First-principles data

r²SCAN gives monoclinic Mg$_{3}$Ta$_{2}$N$_{5}$ (C2/m) a total magnetic moment per atom of 0.00 μB per atom. r²SCAN gives orthorhombic HfZr$_{2}$N (Cmc2$_{1}$) a total magnetic moment per atom of 0.00 μB per atom.